Relaxed structures from a DFT study of a Si dangling bond (backed by three C) near the interface of SiO2 on 4H-SiC(1-100)

They can include metastable forms and reference structures, such as a clean host or a free molecule. Learned potentials proposed many of the starting structures, and made any amorphous part.

A reaction's end (C80H5O70Si112, net moment 1 μB), relaxed in r2SCAN:
267
Lattice="12.3112 0 0 0 10.0772 0 -0.1149 0.7693 25.09" pbc="T T T"
Si 7.631 5.171 0.189
Si 4.536 5.282 0.171
C 7.766 7.076 0.202
C 1.496 7.187 0.236
C 4.611 7.196 0.152
H 3.042 10.035 0.17
Si 10.756 5.149 0.349
Si 1.486 5.296 0.311
C 10.748 7.041 0.371
Si 6.103 2.696 1.136
Si 3.034 2.787 1.121
C 9.16 4.546 1.127
C 6.082 4.581 1.05
Si 3.062 7.768 1.13
Si 6.169 7.778 1.054
Si 9.191 2.702 1.224
Si 12.302 2.656 1.157
C -0.004 4.542 1.172
C 3.041 4.681 1.18
Si 9.22 7.765 1.197
Si 12.287 7.766 1.183
C 3.05 9.636 1.194
C 12.24 9.644 1.188
C 6.173 9.661 1.156
C 9.199 9.659 1.175
Si 1.505 0.2 2.039
Si 4.599 0.209 2.021
C 1.534 2.093 2.028
C 4.558 2.108 2.002
Si 7.671 0.195 2.087
Si 10.73 0.192 2.094
C 7.64 2.092 2.065
C 10.749 2.087 2.069
Si 6.116 5.223 2.875
Si 9.187 5.219 2.916
Si 12.289 5.207 2.947
Si 3.051 5.257 2.946
C 3.059 7.145 2.916
C 6.154 7.123 2.852
C 9.213 7.115 2.946
C 12.291 7.108 2.941
Si 1.519 2.713 3.815
Si 4.576 2.716 3.797
Si 7.657 2.712 3.828
Si 10.747 2.709 3.833
C 1.517 4.603 3.839
C 4.591 4.607 3.804
C 7.65 4.6 3.8
C 10.733 4.597 3.815
Si 7.669 7.742 3.811
Si 10.753 7.739 3.836
Si 1.518 7.754 3.824
Si 4.609 7.759 3.783
C 1.505 9.642 3.817
C 4.601 9.648 3.801
C 7.675 9.63 3.842
C 10.742 9.628 3.85
Si 3.051 0.191 4.697
Si 6.131 0.193 4.706
Si 9.208 0.188 4.733
Si 12.287 0.191 4.722
C 3.049 2.087 4.698
C 6.117 2.087 4.689
C 9.205 2.086 4.715
C 12.287 2.089 4.709
Si 1.51 5.234 5.615
Si 4.592 5.234 5.583
Si 7.662 5.233 5.585
Si 10.741 5.232 5.596
C 1.515 7.128 5.606
C 4.602 7.13 5.571
C 7.671 7.125 5.588
C 10.749 7.123 5.608
Si 3.046 2.71 6.472
Si 6.125 2.708 6.46
Si 9.211 2.711 6.491
Si 12.28 2.713 6.484
C 3.056 4.602 6.494
C 6.123 4.597 6.465
C 9.207 4.601 6.482
C 12.271 4.604 6.497
Si -0.028 7.752 6.502
Si 3.063 7.752 6.484
Si 6.136 7.754 6.475
Si 9.211 7.752 6.491
C -0.025 9.638 6.496
C 3.047 9.639 6.473
C 6.138 9.64 6.475
C 9.216 9.639 6.502
C 4.59 2.08 7.329
Si 4.592 10.256 7.349
C 1.499 2.088 7.358
C 7.667 2.086 7.354
C 10.753 2.094 7.397
Si 1.512 10.269 7.379
Si 7.673 10.268 7.372
Si 10.755 10.269 7.395
Si 6.127 5.231 8.234
C 6.15 7.118 8.246
Si 3.054 5.231 8.281
Si 9.212 5.237 8.262
Si 12.264 5.238 8.281
C -0.034 7.129 8.289
C 3.06 7.122 8.27
C 9.212 7.129 8.271
Si 1.487 2.708 9.126
Si 4.592 2.713 9.083
Si 7.668 2.714 9.12
C 7.661 4.601 9.099
Si 4.622 7.738 9.131
C 4.602 9.606 9.104
C 7.678 9.642 9.146
Si 10.754 2.719 9.187
C 1.489 4.597 9.151
C 4.61 4.602 9.168
C 10.73 4.612 9.212
Si 1.52 7.758 9.154
Si 7.675 7.76 9.151
Si 10.734 7.759 9.179
C 1.516 9.644 9.162
C 10.761 9.646 9.178
C 3.049 2.062 9.913
C 6.113 2.082 9.958
C 9.198 2.085 10.025
Si 3.104 10.246 10.028
Si 6.103 10.282 9.998
Si 9.218 10.278 10.042
C -0.013 2.106 10.113
Si -0.014 10.279 10.082
Si 7.653 5.238 10.844
Si 1.481 5.242 10.916
C 1.516 7.127 10.933
C 4.666 7.119 10.933
C 7.683 7.134 10.947
Si 4.649 5.226 10.979
Si 10.721 5.263 11.018
C 10.716 7.156 10.994
Si 3.031 2.72 11.603
Si 6.072 2.696 11.7
Si 9.212 2.689 11.795
C 3.033 4.6 11.755
C 9.125 4.565 11.779
Si 3.101 7.691 11.778
Si -0.026 7.771 11.812
Si 6.18 7.803 11.827
C 3.045 9.543 11.815
C 6.174 9.661 11.762
C 9.228 9.697 11.839
Si -0.015 2.758 11.928
C 6.212 4.563 11.864
C -0.044 4.654 11.933
Si 9.181 7.822 11.866
C -0.02 9.632 11.885
Si 4.584 10.357 12.386
C 4.517 2.113 12.597
C 7.6 2.119 12.633
C 1.615 2.05 12.653
C 10.735 2.091 12.723
Si 1.559 10.219 12.7
Si 7.666 10.331 12.669
Si 10.765 10.295 12.787
O 8.703 4.937 13.158
O 3.302 6.929 13.245
O 12.239 7.112 13.318
Si 7.158 4.446 13.523
Si 2.987 5.341 13.459
O 6.344 7.564 13.51
O 8.972 7.551 13.506
Si 0.078 5.513 13.615
H 10.666 2.482 13.748
O 7.298 2.833 13.894
O 2.121 2.523 13.962
Si 3.756 2.789 14.119
O 1.56 5.256 14.204
O 1.689 9.741 14.248
O 4.662 9.744 14.172
O 7.629 9.735 14.204
Si 7.689 8.102 14.345
H 5.185 8.917 14.257
O 3.995 4.407 14.352
O 10.811 9.819 14.363
O 11.377 5.098 14.805
O 6.647 5.137 14.861
H 4.867 10.375 14.89
O 4.231 2.05 15.472
Si 1.732 8.996 15.674
O 2.77 7.737 15.753
O 7.639 7.823 15.938
Si 11.173 9.409 15.89
O 0.215 8.507 15.978
Si 11.324 4.686 16.366
Si 6.103 5.167 16.378
O 5.06 6.415 16.45
O 11.009 3.099 16.452
O 9.941 8.674 16.606
O 11.506 0.616 16.796
Si 3.961 7.516 16.843
O 2.262 10.09 16.769
Si 4.194 2.83 16.912
O 5.476 3.783 16.944
O 2.939 3.833 17.061
O 0.442 4.928 17.136
O 10.11 5.456 17.089
O 4.604 9.029 17.081
O 7.403 5.276 17.281
Si 8.498 8.353 17.254
Si 11.683 2.034 17.468
O 0.924 2.418 17.717
Si 3.564 10.142 17.742
Si 1.524 3.921 17.829
O 4.17 1.561 17.924
Si 8.789 5.533 18.022
O 7.761 9.641 17.966
O 3.244 7.101 18.233
O 8.666 7.143 18.354
O 11.017 2.145 18.928
O 8.888 4.362 19.157
O 3.189 9.587 19.212
O 1.825 4.334 19.36
Si 8.02 10.204 19.506
Si 3.338 8.005 19.581
O 9.594 9.785 19.608
O 7.894 1.785 19.789
O 4.829 7.768 20.14
Si 8.564 3.248 20.327
O 11.699 8.155 20.342
Si 11.284 2.16 20.529
O 2.092 7.597 20.491
O 7.016 9.315 20.476
Si 10.676 9.372 20.737
Si 1.216 4.338 20.862
O 0.213 3.077 20.994
O 0.39 5.731 21.049
O 11.542 10.717 21.033
O 9.913 2.792 21.106
Si 0.608 7.338 21.078
Si 6.117 8.063 21.073
O 6.941 6.672 21.235
O 7.786 4.178 21.442
O 2.444 4.149 21.935
O 9.676 8.979 21.935
Si 7.808 5.648 22.166
O 9.247 6.43 22.344
O 5.486 8.336 22.528
O 0.612 7.897 22.579
Si 9.378 7.897 23.067
O 2.936 8.964 23.108
Si 2.748 4.512 23.487
Si 1.406 8.794 23.647
Si 4.473 8.93 23.615
O 4.099 5.424 23.747
O 7.316 5.473 23.712
O 0.769 10.308 23.678
O 4.969 10.495 23.732
O 7.649 0.904 23.854
O 10.497 0.878 23.882
O 1.462 5.427 23.898
O 7.998 8.244 23.896
H 10.699 5.501 24.029
O 10.654 8.136 24.043
Si 11.985 1.042 24.562
Si 6.174 1.121 24.553
Si 9.073 1.211 24.598
O 2.862 3.265 24.561
O 5.962 2.731 24.744
O -0.089 2.662 24.763
O 9.083 2.834 24.81

A reaction's end (C80H5O70Si112, net moment 1 μB), relaxed in r2SCAN:
267
Lattice="12.3112 0 0 0 10.0772 0 -0.1149 0.7693 25.09" pbc="T T T"
Si 7.631 5.171 0.189
Si 4.535 5.282 0.172
C 7.767 7.076 0.202
C 1.496 7.187 0.236
C 4.611 7.196 0.152
H 3.042 10.035 0.17
Si 10.756 5.149 0.349
Si 1.486 5.296 0.311
C 10.748 7.041 0.371
Si 6.103 2.696 1.136
Si 3.034 2.787 1.121
C 9.16 4.546 1.127
C 6.081 4.581 1.05
Si 3.062 7.768 1.13
Si 6.169 7.778 1.054
Si 9.191 2.702 1.224
Si 12.302 2.656 1.157
C -0.004 4.542 1.172
C 3.041 4.681 1.18
Si 9.22 7.765 1.197
Si 12.287 7.766 1.183
C 3.049 9.636 1.194
C 12.24 9.644 1.188
C 6.173 9.661 1.156
C 9.199 9.659 1.175
Si 1.505 0.2 2.039
Si 4.599 0.209 2.021
C 1.534 2.093 2.028
C 4.558 2.107 2.002
Si 7.671 0.195 2.087
Si 10.73 0.192 2.094
C 7.64 2.092 2.065
C 10.749 2.087 2.069
Si 6.116 5.223 2.875
Si 9.187 5.219 2.916
Si 12.289 5.207 2.947
Si 3.051 5.257 2.946
C 3.059 7.145 2.916
C 6.154 7.123 2.852
C 9.213 7.115 2.946
C 12.291 7.108 2.941
Si 1.518 2.713 3.815
Si 4.576 2.716 3.798
Si 7.656 2.712 3.828
Si 10.747 2.71 3.833
C 1.517 4.603 3.839
C 4.591 4.607 3.804
C 7.65 4.6 3.8
C 10.733 4.597 3.815
Si 7.669 7.742 3.811
Si 10.753 7.739 3.836
Si 1.518 7.754 3.824
Si 4.608 7.759 3.783
C 1.505 9.642 3.817
C 4.601 9.648 3.802
C 7.674 9.63 3.842
C 10.742 9.628 3.85
Si 3.05 0.191 4.697
Si 6.131 0.193 4.706
Si 9.208 0.188 4.733
Si 12.287 0.191 4.722
C 3.049 2.087 4.698
C 6.117 2.087 4.689
C 9.205 2.086 4.715
C 12.286 2.089 4.709
Si 1.51 5.234 5.615
Si 4.592 5.234 5.584
Si 7.662 5.233 5.585
Si 10.741 5.232 5.596
C 1.515 7.128 5.607
C 4.602 7.13 5.571
C 7.671 7.125 5.588
C 10.749 7.123 5.608
Si 3.046 2.71 6.472
Si 6.125 2.708 6.461
Si 9.211 2.711 6.491
Si 12.28 2.713 6.484
C 3.056 4.602 6.494
C 6.123 4.597 6.465
C 9.207 4.601 6.482
C 12.271 4.604 6.497
Si -0.028 7.752 6.502
Si 3.063 7.752 6.484
Si 6.135 7.754 6.475
Si 9.211 7.752 6.491
C -0.026 9.638 6.496
C 3.047 9.639 6.474
C 6.138 9.64 6.475
C 9.216 9.639 6.502
C 4.59 2.08 7.329
Si 4.592 10.255 7.35
C 1.499 2.088 7.358
C 7.666 2.086 7.354
C 10.753 2.094 7.397
Si 1.512 10.269 7.379
Si 7.673 10.268 7.372
Si 10.755 10.269 7.395
Si 6.126 5.231 8.234
C 6.15 7.118 8.246
Si 3.054 5.231 8.281
Si 9.212 5.237 8.262
Si 12.264 5.238 8.281
C -0.035 7.129 8.289
C 3.06 7.122 8.27
C 9.212 7.129 8.271
Si 1.487 2.708 9.127
Si 4.592 2.713 9.083
Si 7.668 2.714 9.12
C 7.661 4.601 9.099
Si 4.622 7.739 9.131
C 4.602 9.606 9.105
C 7.678 9.642 9.146
Si 10.754 2.719 9.187
C 1.489 4.597 9.151
C 4.609 4.603 9.168
C 10.73 4.612 9.213
Si 1.519 7.758 9.154
Si 7.675 7.76 9.151
Si 10.734 7.759 9.179
C 1.516 9.643 9.162
C 10.761 9.646 9.178
C 3.048 2.062 9.914
C 6.113 2.083 9.958
C 9.198 2.085 10.025
Si 3.103 10.246 10.028
Si 6.103 10.282 9.997
Si 9.218 10.278 10.043
C -0.013 2.106 10.113
Si -0.014 10.279 10.082
Si 7.653 5.238 10.844
Si 1.481 5.242 10.916
C 1.516 7.128 10.933
C 4.666 7.12 10.934
C 7.683 7.134 10.947
Si 4.649 5.226 10.979
Si 10.721 5.263 11.018
C 10.716 7.156 10.994
Si 3.031 2.72 11.603
Si 6.072 2.697 11.7
Si 9.211 2.689 11.795
C 3.033 4.6 11.754
C 9.125 4.565 11.78
Si 3.101 7.691 11.778
Si -0.026 7.771 11.812
Si 6.18 7.804 11.827
C 3.045 9.544 11.814
C 6.174 9.661 11.762
C 9.228 9.697 11.839
Si -0.015 2.758 11.929
C 6.212 4.563 11.864
C -0.044 4.654 11.933
Si 9.181 7.822 11.866
C -0.02 9.633 11.885
Si 4.584 10.357 12.386
C 4.516 2.113 12.596
C 7.599 2.119 12.633
C 1.615 2.05 12.653
C 10.735 2.091 12.723
Si 1.559 10.218 12.701
Si 7.666 10.331 12.669
Si 10.765 10.295 12.787
O 8.703 4.937 13.158
O 3.301 6.929 13.246
O 12.239 7.113 13.319
Si 7.157 4.446 13.522
Si 2.986 5.341 13.459
O 6.343 7.565 13.51
O 8.971 7.551 13.506
Si 0.078 5.514 13.615
H 10.666 2.482 13.748
O 7.298 2.833 13.894
O 2.121 2.522 13.963
Si 3.756 2.789 14.119
O 1.56 5.256 14.204
O 1.688 9.74 14.248
O 4.662 9.744 14.171
O 7.629 9.736 14.204
Si 7.688 8.102 14.345
H 5.189 8.92 14.256
O 3.995 4.407 14.352
O 10.811 9.819 14.363
O 11.377 5.1 14.806
O 6.645 5.137 14.86
H 4.87 10.377 14.887
O 4.234 2.05 15.472
Si 1.732 8.996 15.674
O 2.77 7.736 15.753
O 7.637 7.823 15.938
Si 11.172 9.409 15.891
O 0.215 8.508 15.979
Si 11.326 4.686 16.367
Si 6.103 5.166 16.377
O 11.011 3.099 16.451
O 5.061 6.414 16.451
O 9.94 8.672 16.604
O 11.502 0.615 16.798
Si 3.961 7.516 16.843
O 2.263 10.09 16.768
Si 4.195 2.83 16.912
O 5.477 3.783 16.946
O 2.939 3.831 17.06
O 0.444 4.928 17.137
O 10.114 5.456 17.093
O 4.605 9.028 17.08
O 7.407 5.274 17.277
Si 8.497 8.353 17.254
Si 11.682 2.034 17.469
O 0.924 2.417 17.718
Si 3.565 10.141 17.741
Si 1.525 3.919 17.829
O 4.172 1.561 17.924
Si 8.79 5.532 18.022
O 7.761 9.641 17.966
O 3.244 7.101 18.233
O 8.664 7.143 18.354
O 11.015 2.147 18.928
O 8.886 4.362 19.157
O 3.189 9.587 19.211
O 1.828 4.332 19.36
Si 8.021 10.203 19.506
Si 3.339 8.006 19.581
O 9.595 9.784 19.608
O 7.894 1.785 19.789
O 4.831 7.768 20.138
Si 8.563 3.247 20.328
O 11.701 8.156 20.341
Si 11.284 2.161 20.528
O 2.094 7.598 20.493
O 7.018 9.314 20.477
Si 10.677 9.372 20.736
Si 1.217 4.338 20.862
O 0.213 3.078 20.993
O 0.392 5.731 21.047
O 11.542 10.718 21.032
O 9.912 2.793 21.107
Si 0.609 7.339 21.077
Si 6.118 8.063 21.073
O 6.941 6.671 21.235
O 7.785 4.177 21.443
O 2.444 4.149 21.935
O 9.678 8.979 21.935
Si 7.808 5.647 22.166
O 9.247 6.43 22.344
O 5.485 8.335 22.526
O 0.612 7.896 22.579
Si 9.378 7.897 23.066
O 2.935 8.965 23.108
Si 2.748 4.512 23.487
Si 1.406 8.794 23.647
Si 4.473 8.93 23.615
O 4.099 5.424 23.747
O 7.316 5.472 23.713
O 0.769 10.308 23.678
O 4.97 10.495 23.731
O 7.649 0.904 23.853
O 10.497 0.878 23.882
O 1.462 5.427 23.898
O 7.998 8.244 23.895
H 10.698 5.501 24.029
O 10.654 8.136 24.043
Si 11.985 1.042 24.562
Si 6.174 1.121 24.553
Si 9.073 1.212 24.598
O 2.862 3.265 24.561
O 5.962 2.731 24.743
O -0.089 2.662 24.763
O 9.082 2.834 24.81

A reaction's end (C80H5O70Si112, net moment 1 μB), relaxed in r2SCAN:
267
Lattice="12.3112 0 0 0 10.0772 0 -0.1149 0.7693 25.09" pbc="T T T"
Si 7.63 5.17 0.183
Si 4.536 5.281 0.169
C 7.768 7.074 0.202
C 1.497 7.186 0.234
C 4.612 7.195 0.152
H 3.043 10.033 0.172
Si 10.757 5.147 0.346
Si 1.486 5.295 0.31
C 10.749 7.039 0.368
C 6.082 4.58 1.05
Si 6.104 2.696 1.135
Si 3.034 2.786 1.119
C 9.16 4.545 1.125
Si 3.063 7.766 1.127
Si 6.17 7.776 1.052
Si 9.192 2.7 1.223
Si 12.303 2.654 1.156
C -0.003 4.54 1.172
C 3.042 4.68 1.181
Si 9.221 7.762 1.195
Si 12.289 7.764 1.18
C 3.05 9.634 1.196
C 12.242 9.642 1.19
C 6.174 9.659 1.157
C 9.2 9.657 1.176
Si 1.506 0.198 2.039
Si 4.6 0.207 2.02
C 1.535 2.091 2.029
C 4.559 2.105 2.002
Si 7.672 0.193 2.087
Si 10.731 0.19 2.093
C 7.641 2.09 2.066
C 10.75 2.085 2.07
Si 6.117 5.221 2.873
Si 9.187 5.216 2.913
Si 12.29 5.205 2.946
Si 3.052 5.254 2.945
C 3.06 7.142 2.916
C 6.155 7.12 2.851
C 9.214 7.112 2.946
C 12.293 7.106 2.94
Si 1.52 2.71 3.814
Si 4.577 2.713 3.796
Si 7.658 2.709 3.827
Si 10.748 2.707 3.833
C 1.518 4.6 3.839
C 4.592 4.604 3.804
C 7.651 4.597 3.799
C 10.734 4.594 3.814
Si 7.67 7.739 3.809
Si 10.754 7.736 3.834
Si 1.52 7.751 3.822
Si 4.61 7.756 3.781
C 1.506 9.639 3.82
C 4.601 9.644 3.802
C 7.674 9.627 3.844
C 10.742 9.625 3.851
Si 3.054 0.187 4.697
Si 6.13 0.19 4.707
Si 9.209 0.185 4.732
Si 12.286 0.188 4.721
C 3.05 2.084 4.699
C 6.118 2.084 4.69
C 9.206 2.083 4.716
C 12.288 2.085 4.709
Si 1.51 5.229 5.615
Si 4.593 5.23 5.582
Si 7.663 5.229 5.584
Si 10.741 5.228 5.595
C 1.517 7.124 5.606
C 4.603 7.127 5.57
C 7.672 7.121 5.588
C 10.752 7.119 5.607
Si -0.031 2.709 6.484
Si 3.047 2.708 6.472
Si 6.128 2.707 6.46
Si 9.213 2.708 6.491
C 3.057 4.598 6.494
C 6.125 4.594 6.465
C 9.208 4.598 6.481
C 12.273 4.599 6.497
Si -0.026 7.745 6.502
Si 3.063 7.744 6.482
Si 6.138 7.747 6.473
Si 9.212 7.746 6.489
C -0.026 9.633 6.497
C 3.051 9.633 6.478
C 6.135 9.635 6.48
C 9.216 9.634 6.502
C 4.592 2.08 7.329
C 1.501 2.082 7.36
C 7.668 2.082 7.354
C 10.754 2.091 7.397
Si 1.511 10.265 7.376
Si 4.592 10.261 7.356
Si 7.675 10.266 7.372
Si 10.754 10.269 7.395
Si 6.126 5.226 8.235
C 6.147 7.119 8.245
Si 3.057 5.225 8.283
Si 9.211 5.23 8.264
Si 12.265 5.228 8.283
C -0.033 7.121 8.288
C 3.066 7.119 8.27
C 9.215 7.123 8.266
Si 1.491 2.7 9.131
Si 4.596 2.706 9.083
Si 7.667 2.709 9.124
C 7.659 4.597 9.1
Si 4.625 7.733 9.146
C 4.598 9.617 9.125
C 7.683 9.635 9.145
Si 10.755 2.716 9.189
C 1.493 4.59 9.152
C 4.611 4.595 9.169
C 10.73 4.607 9.213
Si 1.518 7.745 9.156
Si 7.68 7.749 9.151
Si 10.735 7.75 9.184
C 1.505 9.632 9.158
C 10.758 9.64 9.175
C 3.056 2.048 9.918
C 6.114 2.071 9.961
C 9.2 2.082 10.025
Si 3.063 10.228 10.015
Si 6.132 10.264 9.997
Si 9.219 10.275 10.048
C -0.011 2.1 10.113
Si -0.022 10.273 10.085
Si 7.65 5.236 10.849
Si 1.487 5.237 10.921
C 1.524 7.128 10.935
C 4.667 7.113 10.934
C 7.687 7.134 10.936
Si 4.649 5.219 10.985
Si 10.721 5.259 11.022
C 10.718 7.152 10.994
Si 3.04 2.698 11.618
Si 6.072 2.676 11.714
C 3.035 4.585 11.748
Si 9.214 2.686 11.8
C 9.123 4.563 11.782
Si 3.115 7.697 11.786
Si -0.024 7.766 11.811
Si 6.18 7.797 11.834
C 3.079 9.57 11.807
C 6.136 9.674 11.767
C 9.223 9.693 11.839
Si -0.011 2.756 11.935
C 6.21 4.549 11.862
C -0.043 4.651 11.931
Si 9.183 7.817 11.875
C -0.02 9.629 11.877
C 4.524 2.083 12.592
C 7.608 2.113 12.634
C 1.617 2.048 12.656
C 10.738 2.087 12.722
Si 1.563 10.221 12.693
Si 4.591 10.275 12.651
Si 7.651 10.324 12.671
Si 10.764 10.291 12.795
O 8.697 4.942 13.156
O 3.276 6.919 13.237
O 12.248 7.108 13.315
Si 7.152 4.446 13.53
Si 2.987 5.33 13.456
O 6.414 7.462 13.452
O 8.995 7.565 13.512
Si 0.081 5.509 13.618
H 10.667 2.477 13.748
O 7.307 2.83 13.889
O 2.134 2.508 13.963
Si 3.776 2.77 14.129
O 1.56 5.234 14.2
O 1.643 9.706 14.22
O 4.54 9.713 14.182
O 7.598 9.71 14.19
O 4.009 4.4 14.324
Si 7.668 8.075 14.335
O 10.814 9.821 14.366
O 11.373 5.1 14.801
H 5.168 10.042 14.833
O 6.647 5.107 14.88
O 4.24 2.101 15.502
Si 1.741 8.997 15.663
O 2.761 7.732 15.754
O 7.649 7.81 15.932
Si 11.18 9.412 15.897
O 0.22 8.512 15.986
O 11.013 3.107 16.45
Si 11.322 4.695 16.366
Si 6.099 5.176 16.396
O 5.072 6.432 16.439
H 8.226 2.206 16.574
O 9.943 8.684 16.608
O 2.262 10.109 16.74
O 11.507 0.626 16.794
Si 3.975 7.54 16.821
Si 4.187 2.86 16.933
O 5.47 3.813 17.001
O 2.935 3.872 17.072
O 0.434 4.946 17.138
O 10.108 5.464 17.084
O 4.607 9.047 17.088
Si 8.498 8.353 17.246
O 7.406 5.293 17.29
Si 11.687 2.043 17.467
O 0.925 2.436 17.715
Si 3.559 10.162 17.721
Si 1.52 3.941 17.831
O 4.144 1.586 17.941
Si 8.793 5.543 18.025
O 7.759 9.64 17.96
O 3.264 7.107 18.218
O 8.675 7.154 18.358
O 11.02 2.152 18.928
O 8.895 4.372 19.16
O 3.163 9.597 19.189
O 1.81 4.347 19.366
Si 8.016 10.209 19.496
Si 3.331 8.019 19.557
O 9.59 9.795 19.608
O 7.888 1.792 19.781
O 4.814 7.794 20.149
Si 8.56 3.252 20.32
O 11.693 8.16 20.341
Si 11.279 2.165 20.528
O 2.085 7.599 20.471
O 7.016 9.322 20.474
Si 10.672 9.378 20.733
Si 1.206 4.344 20.866
O 11.539 0.644 21.035
O 0.203 3.083 21.005
O 9.905 2.792 21.106
O 0.383 5.737 21.06
Si 0.608 7.345 21.068
Si 6.112 8.073 21.066
O 6.934 6.678 21.23
O 7.78 4.181 21.438
O 2.439 4.149 21.936
O 9.675 8.984 21.936
Si 7.8 5.652 22.157
O 9.241 6.432 22.343
O 5.498 8.341 22.533
O 0.616 7.903 22.572
Si 9.377 7.899 23.062
O 2.939 8.964 23.109
Si 2.746 4.51 23.484
Si 1.409 8.794 23.641
Si 4.477 8.93 23.612
O 4.097 5.421 23.748
O 7.312 5.476 23.708
O 0.774 10.309 23.682
O 4.966 10.497 23.736
O 7.649 0.903 23.855
O 10.498 0.874 23.886
O 1.461 5.425 23.9
O 8.002 8.248 23.9
H 10.699 5.497 24.027
O 10.655 8.132 24.041
Si 11.988 1.041 24.561
Si 6.174 1.12 24.552
Si 9.074 1.209 24.597
O 2.862 3.264 24.561
O 5.963 2.73 24.745
O -0.088 2.661 24.764
O 9.084 2.831 24.811
